{"compound": "diffusion of the interstitial C along the Σ3 (112)[1-10] symmetric tilt grain boundary in CsCl-type RuAl", "method": "RPBE", "remark": "not checked against measurements", "E_seg relative to the same defect in bulk RuAl (negative = bound) [eV]": -1.31}